With scalar-relativistic PBE0, we obtain for an isolated pair of neutral Cr and Bi atoms (lowest electronic state found, relative to the separate atoms) (remark: not checked against measurements) an interaction energy at a separation of 0.7 Å of 799.6 eV, an interaction energy at a separation of 0.8 Å of 480.8 eV, an interaction energy at a separation of 0.9 Å of 304.4 eV and an interaction energy at a separation of 1 Å of 199.8 eV.
Calculations on a free pair of neutral nickel and zinc atoms (lowest electronic state found, relative to the separate atoms) with scalar-relativistic r²SCAN (remark: not checked against measurements) yield an interaction energy at a separation of 2 Å of -0.350 eV and an interaction energy at a separation of 2.2 Å of -0.760 eV.
With scalar-relativistic CCSD(T), we obtain for a free pair of neutral germanium and zirconium atoms (lowest electronic state found, relative to the separate atoms) (remark: not checked against measurements; less sure, as one determinant describes the pair poorly) an interaction energy at a separation of 1.4 Å of 27.29 eV.
With scalar-relativistic CCSD(T), we obtain for an isolated pair of neutral Li and I atoms (lowest electronic state found, relative to the separate atoms) (remark: not checked against measurements) an interaction energy at a separation of 1.5 Å of 4.170 eV, an interaction energy at a separation of 1.6 Å of 1.642 eV, an interaction energy at a separation of 1.8 Å of -1.478 eV and an interaction energy at a separation of 2 Å of -2.975 eV.
Calculations on a free pair of neutral iron and molybdenum atoms (lowest electronic state found, relative to the separate atoms) with scalar-relativistic ωB97M-V (remark: not checked against measurements) yield an interaction energy at a separation of 0.6 Å of 979.4 eV, an interaction energy at a separation of 0.7 Å of 528.6 eV, an interaction energy at a separation of 0.8 Å of 291.5 eV, an interaction energy at a separation of 0.9 Å of 166.6 eV, an interaction energy at a separation of 1 Å of 97.34 eV and an interaction energy at a separation of 1.1 Å of 56.94 eV.
With scalar-relativistic LDA, we obtain for a free pair of neutral scandium and manganese atoms (lowest electronic state found, relative to the separate atoms) (remark: not checked against measurements) an interaction energy at a separation of 1.8 Å of -2.978 eV and an interaction energy at a separation of 2 Å of -2.839 eV.
With scalar-relativistic PBE0, we obtain for a free pair of neutral silicon and bromine atoms (lowest electronic state found, relative to the separate atoms) (remark: not checked against measurements) an interaction energy at a separation of 0.5 Å of 1005.8 eV, an interaction energy at a separation of 0.6 Å of 570.3 eV, an interaction energy at a separation of 0.7 Å of 333.8 eV, an interaction energy at a separation of 0.8 Å of 208.2 eV, an interaction energy at a separation of 0.9 Å of 136.6 eV and an interaction energy at a separation of 1 Å of 92.04 eV.
Calculations on a free pair of neutral chromium and hafnium atoms (lowest electronic state found, relative to the separate atoms) with scalar-relativistic LDA (remark: not checked against measurements; lacks spin-orbit coupling, which matters here) yield an interaction energy at a separation of 1.6 Å of 0.575 eV, an interaction energy at a separation of 1.8 Å of -2.552 eV and an interaction energy at a separation of 2 Å of -3.088 eV.
With scalar-relativistic LDA, we obtain for an isolated pair of neutral Li and Rh atoms (lowest electronic state found, relative to the separate atoms) (remark: not checked against measurements) an interaction energy at a separation of 0.35 Å of 804.4 eV, an interaction energy at a separation of 0.4 Å of 563.1 eV, an interaction energy at a separation of 0.45 Å of 402.0 eV, an interaction energy at a separation of 0.5 Å of 292.7 eV, an interaction energy at a separation of 0.6 Å of 163.6 eV and an interaction energy at a separation of 0.7 Å of 95.81 eV.
With scalar-relativistic r²SCAN, we obtain for a free pair of neutral fluorine and copper atoms (lowest electronic state found, relative to the separate atoms) (remark: not checked against measurements) an interaction energy at a separation of 0.15 Å of 8901.5 eV, an interaction energy at a separation of 0.2 Å of 5045.3 eV, an interaction energy at a separation of 0.25 Å of 3158.5 eV, an interaction energy at a separation of 0.3 Å of 2129.8 eV, an interaction energy at a separation of 0.35 Å of 1449.8 eV and an interaction energy at a separation of 0.4 Å of 989.0 eV.
With scalar-relativistic LDA, we obtain for a free pair of neutral helium and fluorine atoms (lowest electronic state found, relative to the separate atoms) (remark: not checked against measurements) an interaction energy at a separation of 1.2 Å of 1.311 eV, an interaction energy at a separation of 1.3 Å of 0.688 eV, an interaction energy at a separation of 1.4 Å of 0.319 eV, an interaction energy at a separation of 1.5 Å of 0.110 eV, an interaction energy at a separation of 1.6 Å of -0.002 eV and an interaction energy at a separation of 1.8 Å of -0.079 eV.
Calculations on a free pair of neutral zinc and strontium atoms (lowest electronic state found, relative to the separate atoms) with scalar-relativistic LDA (remark: not checked against measurements) yield an interaction energy at a separation of 1.2 Å of 54.70 eV, an interaction energy at a separation of 1.3 Å of 36.89 eV, an interaction energy at a separation of 1.4 Å of 25.29 eV, an interaction energy at a separation of 1.5 Å of 17.70 eV, an interaction energy at a separation of 1.6 Å of 12.69 eV and an interaction energy at a separation of 1.8 Å of 7.015 eV.
Calculations on a free pair of neutral beryllium and selenium atoms (lowest electronic state found, relative to the separate atoms) with scalar-relativistic MP2 (remark: not checked against measurements) yield an interaction energy at a separation of 0.35 Å of 813.0 eV, an interaction energy at a separation of 0.4 Å of 594.0 eV, an interaction energy at a separation of 0.45 Å of 434.9 eV, an interaction energy at a separation of 0.5 Å of 319.8 eV, an interaction energy at a separation of 0.6 Å of 179.5 eV and an interaction energy at a separation of 0.7 Å of 107.2 eV.
With scalar-relativistic r²SCAN, we obtain for a free pair of neutral xenon and lutetium atoms (lowest electronic state found, relative to the separate atoms) (remark: not checked against measurements) an interaction energy at a separation of 1.5 Å of 46.15 eV, an interaction energy at a separation of 1.6 Å of 32.64 eV, an interaction energy at a separation of 1.8 Å of 16.54 eV, an interaction energy at a separation of 2 Å of 8.516 eV, an interaction energy at a separation of 2.2 Å of 4.430 eV and an interaction energy at a separation of 2.4 Å of 2.298 eV.
With scalar-relativistic Hartree-Fock, we obtain for a free pair of neutral boron and copper atoms (lowest electronic state found, relative to the separate atoms) (remark: not checked against measurements) an interaction energy at a separation of 1.4 Å of 3.229 eV, an interaction energy at a separation of 1.5 Å of 1.800 eV and an interaction energy at a separation of 1.6 Å of 0.844 eV.
With scalar-relativistic Hartree-Fock, we obtain for an isolated pair of neutral Sb and Ir atoms (lowest electronic state found, relative to the separate atoms) (remark: not checked against measurements) an interaction energy at a separation of 0.9 Å of 499.2 eV and an interaction energy at a separation of 1 Å of 318.4 eV.